Q: What does r2SCAN+rVV10 give for the ligand transfer F* + HI → I* + HF, which hands I to a top Al atom (originally bonded to 2 O and 2 F) on F-covered amorphous Al$_2$O$_3$ (7.2 F atoms/nm²) (surface area of 1.11 nm² per cell) (remark: one patch of a glass that a learned potential made; the surface is metastable, as it has a lower form)?
A: The I-Al distance at the transition state (a bond that the reaction forms) is 2.84 Å, the H-F distance at the transition state (a bond that the reaction forms) is 1.29 Å, the H-I distance at the transition state (a bond that the reaction breaks) is 1.80 Å, the F-Al distance at the transition state (a bond that the reaction breaks) is 1.78 Å and the lower bound on the transition state's imaginary frequency is 403 cm-1.